First-principles data

r2SCAN+rVV10 run on RuAl(110) (clean surface), surface Ru atom (bonded to H, 6 Al and 4 Ru, and to C of the adsorbate; 0.1 Å above the adsorbate-free surface's top heavy atom) beside reacted SiHMe3 (split into C2H6Si (on Ru), H (on Ru) and CH3 (on Ru)), coverage 1.00 × 10¹⁴ cm⁻² (remark: other products may be lower) finished: ruthenium–hydrogen bond length = 1.85 angstrom, Ru-Al bond length (min) = 2.57 angstrom, d_max(Ru–Al) = 2.68 angstrom, length of the shortest ruthenium–ruthenium bond = 2.82 angstrom, longest Ru-Ru bond distance = 3.07 angstrom, Ru–C bond length to the adsorbate = 2.35 angstrom
transition-state theory with Eckart tunneling on ωB97M-V//ωB97X-D3(BJ) run on homogeneous gas reaction in which IrF6 and TiCl4 swap ligands to yield IrClF5 and TiCl3F (remark: not checked against measurements; strong spin-orbit coupling is left out) finished: log10 rate constant (cm3 molecule-1 s-1, 100 °C, high-P limit) = -23.0, log10 rate constant (cm3 molecule-1 s-1, 200 °C, high-P limit) = -20.9, log10 rate constant (cm3 molecule-1 s-1, 300 °C, high-P limit) = -19.6, log10 rate constant (cm3 molecule-1 s-1, 400 °C, high-P limit) = -18.6
DD-PBE0 + transition-state theory with r2SCAN prefactors run on O-site vacancy in the amorphous phase of InGaZnO4, N = 168 atoms, sample 2 (remark: a learned potential made the glass; not checked against measurements) finished: Ea(D) of the defect (q = +2, 100–400 °C) = 1.16 eV, log10 of the diffusion prefactor in cm²/s (charge +2, 100 to 400 °C) = -2.0
r2SCAN+rVV10 run on polar Pca2₁ Hf0.5Zr0.5O2 with cation-site fractions of 12.5% La and 12.5% Ta, zero pressure, one Hf12Zr12La4Ta4O64 SQS (remark: not checked against measurements; the polar phase is strongly distorted; uncertain, as one strain is very soft) finished: arithmetic mean of the Voigt and Reuss bulk moduli = 144 GPa, GH = 62 GPa
LAK on r2SCAN geometries run on amorphous phase of In-Ga-Zn-O with 1:1:4 cation stoichiometry, Ga atom (bonded to 4 O; 3.99 Å from the defect) at an O vacancy (charge +2; the missing O was bonded to 4 Zn; nearest metals Zn at 2.0 Å, Zn at 2.1 Å, Zn at 2.2 Å, Zn at 2.8 Å and Zn at 3.3 Å) (remark: such values missed their lab check; a learned potential made the glass) finished: nuclear quadrupole coupling constant C_Q of ⁷¹Ga = 6.7 MHz
PBE0-D3(BJ)//ωB97X-D3(BJ) run on dissociative ionization of gas-phase MoO2Cl2 by electron impact to give MoO2Cl⁺ + Cl + 2e⁻ (remark: not checked against measurements) finished: thermodynamic threshold (T = 0 K) = 13.56 eV
TASK on r2SCAN+rVV10 geometries run on short-circuited Ru(0001)/Hf0.5Zr0.5O2(111)/Ru(0001) capacitor with a polar Pca2_1 film, abrupt monodomain MFM stack, ordered alloy of 6 cation layers, hcp Ru strained to the ferroelectric, 1/2 additional N per terminal cation at the top electrode, P taken relative to cubic fluorite and pointing toward that electrode (remark: the same calculation in HSE06 missed its lab check) finished: electron Schottky barrier height with polarization pointing away from the interface = 2.24 eV, n-type Schottky barrier with polarisation pointing towards the interface = 2.56 eV, p-type Schottky barrier with polarisation pointing away from the interface = 3.09 eV, hole Schottky barrier height with polarization pointing toward the interface = 2.77 eV
r²SCAN run on monoclinic HfO2, chromium substituting for hafnium, net spin moment: 3 μB for charge -1, 4 μB for charge -2 (remark: one vibration describes it poorly; from an extrapolated curve; such barriers missed their lab check, and real ones can be far lower) finished: electron capture barrier Eb (classical, CCD, initial charge state q = -1) = 0.15 eV, activation barrier for capture of an electron at charge -1, Marcus model = 0.19 eV
rev-vdW-DF2//r2SCAN+rVV10 run on methylated amorphous SiO2 with 2.8 × 10¹⁴ Si-CH3/cm² and 1.4 × 10¹⁴ OH/cm² (SiOCH model), (ethylcyclopentadienyl)(pyrrolyl)ruthenium adsorbed, simulation cell cross-section 1.45 nm² (remark: not checked against measurements; one patch of a glass that a learned potential made; the slab may have a lower form) finished: adsorption energy of the intact molecule, negative when bound = -1.01 eV
HSE06-D3(BJ)//r2SCAN+rVV10 run on (0001) surface of β-Si3N4 bearing 6.0 Si-H bonds and 6.0 NH groups per square nanometer, reaction Si-H* + SiMe3(NMe2) → Si-SiMe3* + HNMe2 (SiMe3(NMe2) = (dimethylamino)trimethylsilane), simulation cell cross-section 1.50 nm² (remark: r2SCAN+rVV10 missed its lab check on barriers) finished: Ea from the adsorbed state = 2.30 eV, ΔE‡ relative to the separated reactants = 1.61 eV
r2SCAN ΔSCF run on amorphous phase of In-Ga-Zn-O with 1:1:2 cation stoichiometry, O atom (of a hydroxyl; neighbours Ga at 1.97 Å (which has 5 O), Zn at 2.10 Å (4 O), Zn at 2.21 Å (4 O); H at 0.971 Å; 0.97 Å from the defect) at interstitial H (charge +1; as a hydroxyl; nearest metals Ga at 2.3 Å, Zn at 2.4 Å, Zn at 2.5 Å, Zn at 2.6 Å and In at 3.1 Å) (remark: a learned potential made the glass; without the cell's charged background, about 0.2 eV higher per unit of positive charge) finished: O 1s BE shift vs. mean O BE of the defect-free film = 2.09 eV
HISS run on interstitial hydrogen in amorphous indium gallium oxide (In:Ga = 3:1), N = 180 atoms, sample 8, EF − E_CBM = 0, with respect to ½H2 (remark: a learned potential made the glass; not checked against measurements; includes a lasting rearrangement of the glass) finished: formation energy at the energetically preferred site for a hydroxyl beside a pair of trapped electrons, net charge -1 = -0.28 eV